DFT results

At the finite-field PBEsol level, those unreacted O-H bonds that were held in place (4 per cell) around the step O-H* + AlMe3 → O-AlMe2* + CH4 on hydroxylated monoclinic HfO2(-111), with 2.3 terminal OH and 2.3 bridging OH per nm² (1.3 nm² cell) (remark: not checked against measurements; the product may have lower forms; each bond is taken as a local mode) shows a summed infrared intensity of their stretches (after the step, field normal to the surface) of 82 km/mol.